At the r2SCAN+rVV10 level, PaOSBr (R3m) shows an energy above the convex hull of 4 meV atom⁻¹, a cohesion energy of 6.06 eV per atom, a volumetric mass density of 6.83 g/cc and a formation energy E_f calculated with spin–orbit coupling (SOC) of -2.505 eV per atom.